r2SCAN predicts that La2Al3Ge in P-6m2 has a volume per atom of 25 Å3/atom.
LDA gives B2Cl3I3 in P-6 (under an applied pressure of 0.5 GPa) a volume per atom of 29 Å3/atom.